DFT results

Within Stillinger-Weber (force field), ordered Hg0.2Zn0.8Te (No. 160) (at 1.5 gigapascals) (remark: without LO-TO splitting) is found to have an ω_max(Γ) of 283 cm-1.